{"formula": "CdTeMoO₆", "sg": "#113", "case": "2D form, 1 layer", "xc": "PBE+D3(BJ)", "mean distance to the closest neighbouring atom [angstrom]": 1.877, "vertical distance between the top and bottom atoms [angstrom]": 7.916, "cell parameter a [angstrom]": 5.286}
{"formula": "TaN (tantalum nitride)", "sg": "#187", "case": "(112̄0) surface, 4.4 Å film", "xc": "DFT-LDA", "mean distance to the closest neighbouring atom [angstrom]": 2.084, "z_max − z_min of the slab's atomic positions [angstrom]": 2.739, "minimum atomic pair distance r_min [angstrom]": 2.040}
{"formula": "(112̄0) γ-molybdenum monocarbide surface", "case": "5.8 Å film", "xc": "DFT (PBEsol)", "mean distance to the closest neighbouring atom [angstrom]": 2.077, "z_max − z_min of the slab's atomic positions [angstrom]": 4.125, "minimum atomic pair distance r_min [angstrom]": 2.017}
{"formula": "(001) KSbSe₂ surface", "sg": "#13", "case": "12.5 Å film", "xc": "DFT (PBE)", "mean distance to the closest neighbouring atom [angstrom]": 2.762, "z_max − z_min of the slab's atomic positions [angstrom]": 9.874, "minimum atomic pair distance r_min [angstrom]": 2.513}
{"formula": "(111) cuprite cuprous oxide surface", "case": "12.2 Å film", "xc": "DFT (PBEsol)", "mean distance to the closest neighbouring atom [angstrom]": 1.825, "z_max − z_min of the slab's atomic positions [angstrom]": 11.04, "minimum atomic pair distance r_min [angstrom]": 1.805}
{"formula": "(110) NiMg surface", "sg": "#221", "case": "10.6 Å film", "xc": "DFT (PBEsol)", "mean distance to the closest neighbouring atom [angstrom]": 2.557, "z_max − z_min of the slab's atomic positions [angstrom]": 8.928, "minimum atomic pair distance r_min [angstrom]": 2.476}
{"formula": "(100) FeB-type titanium monosilicide surface", "sg": "#62", "case": "13.1 Å film", "xc": "DFT (PBE)", "mean distance to the closest neighbouring atom [angstrom]": 2.468, "z_max − z_min of the slab's atomic positions [angstrom]": 11.41, "minimum atomic pair distance r_min [angstrom]": 2.381}
{"formula": "(010) ordered TaW₀.₅Mo₁.₅ surface", "sg": "#38", "case": "4.6 Å film", "xc": "DFT (PBE)", "mean distance to the closest neighbouring atom [angstrom]": 2.611, "z_max − z_min of the slab's atomic positions [angstrom]": 2.346, "minimum atomic pair distance r_min [angstrom]": 2.543}
{"formula": "(101̄0) Pb₅Sb surface", "sg": "#155", "case": "5.2 Å film", "xc": "DFT (PBEsol)", "mean distance to the closest neighbouring atom [angstrom]": 3.167, "z_max − z_min of the slab's atomic positions [angstrom]": 3.260, "minimum atomic pair distance r_min [angstrom]": 2.995}
{"formula": "PtTe", "sg": "P63/mmc", "case": "(10-10) surface, 11.0 Å film", "xc": "DFT (PBEsol)", "mean distance to the closest neighbouring atom [angstrom]": 2.758, "z_max − z_min of the slab's atomic positions [angstrom]": 9.496, "minimum atomic pair distance r_min [angstrom]": 2.744}
{"formula": "(100) ordered Zr₀.₅Ti₀.₅O₂ surface", "sg": "#4", "case": "9.9 Å film", "xc": "DFT (PBE)", "mean distance to the closest neighbouring atom [angstrom]": 1.950, "z_max − z_min of the slab's atomic positions [angstrom]": 9.206, "minimum atomic pair distance r_min [angstrom]": 1.792}
{"formula": "Mo", "sg": "Im-3m", "case": "(001) surface, 4.7 Å film", "xc": "DFT (PBEsol)", "mean distance to the closest neighbouring atom [angstrom]": 2.645, "z_max − z_min of the slab's atomic positions [angstrom]": 2.892, "minimum atomic pair distance r_min [angstrom]": 2.645}
{"formula": "NiSi₂ (nickel disilicide)", "case": "(111)-oriented film, about 12 Å thick, with Cu for the outermost Si", "xc": "DFT (PBEsol)", "mean distance to the closest neighbouring atom [angstrom]": 2.253, "vertical distance between the top and bottom atoms [angstrom]": 10.25, "minimum distance d_min from a substitution site to any atom in the rest of the slab [angstrom]": 2.306}
{"formula": "(112̄0) Si₂CGe surface", "sg": "#156", "case": "8.5 Å film", "xc": "DFT (PBEsol)", "mean distance to the closest neighbouring atom [angstrom]": 2.069, "z_max − z_min of the slab's atomic positions [angstrom]": 8.656, "minimum atomic pair distance r_min [angstrom]": 1.786}
{"formula": "(101̄0) Hf₂ZrC₃ surface", "sg": "#164", "case": "8.6 Å film", "xc": "DFT (PBE)", "mean distance to the closest neighbouring atom [angstrom]": 2.200, "z_max − z_min of the slab's atomic positions [angstrom]": 7.206, "minimum atomic pair distance r_min [angstrom]": 2.137}
{"formula": "K2Se3", "sg": "Cmc21", "case": "(110) surface, 17.9 Å film", "xc": "DFT-LDA", "mean distance to the closest neighbouring atom [angstrom]": 2.717, "z_max − z_min of the slab's atomic positions [angstrom]": 17.02, "minimum atomic pair distance r_min [angstrom]": 2.373}